Computed values

pseudomorphic Ag on Ru(0001) | GGA-PBEsol (remark: the same calculation in r2SCAN+rVV10 missed its lab check on wetting) | ΔEf (ML 1) per atom vs. unstrained bulk metal, negative for wetting -0.29 eV | energy cost per atom of growing monolayer 2 from strain-free bulk metal 0.06 eV | energy cost per atom of growing monolayer 3 from strain-free bulk metal 0.11 eV | change in surface free energy from the first ML at 0 K, with the metal chemical potential set to the bulk metal -0.74 J m⁻² | mean adatom binding energy in the first ML, gas-phase atom reference (positive = bound) 3.38 eV | energy cost per atom of placing the first monolayer in the second layer, with the substrate's top layer above it 1.47 eV
coherently strained Cu on Al(110) | GGA-PBEsol (remark: the same calculation in r2SCAN+rVV10 missed its lab check on wetting; includes a change of the substrate itself) | ΔEf (ML 1) per atom vs. unstrained bulk metal, negative for wetting -0.11 eV | change in surface free energy from the first ML at 0 K, with the metal chemical potential set to the bulk metal -0.15 J m⁻² | mean adatom binding energy in the first ML, gas-phase atom reference (positive = bound) 4.18 eV | energy cost per atom of placing the first monolayer in the second layer, with the substrate's top layer above it 0.12 eV
pseudomorphic Mo on 1L-WSe₂ | rev-vdW-DF2 (remark: the same calculation in r2SCAN+rVV10 missed its lab check on wetting) | ΔEf (ML 1) per atom vs. unstrained bulk metal, negative for wetting 3.63 eV | energy cost per atom of growing monolayer 2 from strain-free bulk metal -0.83 eV | energy cost per atom of growing monolayer 3 from strain-free bulk metal 1.25 eV | change in surface free energy from the first ML at 0 K, with the metal chemical potential set to the bulk metal 6.16 J m⁻² | mean adatom binding energy in the first ML, gas-phase atom reference (positive = bound) 3.13 eV
coherently strained W on Nb(100) | r2SCAN+rVV10 (remark: this method missed its lab check on wetting) | ΔEf (ML 1) per atom vs. unstrained bulk metal, negative for wetting 0.99 eV | energy cost per atom of growing monolayer 2 from strain-free bulk metal 0.14 eV | energy cost per atom of growing monolayer 3 from strain-free bulk metal 0.23 eV | change in surface free energy from the first ML at 0 K, with the metal chemical potential set to the bulk metal 1.47 J m⁻² | mean adatom binding energy in the first ML, gas-phase atom reference (positive = bound) 7.36 eV | energy cost per atom of placing the first monolayer in the second layer, with the substrate's top layer above it -0.96 eV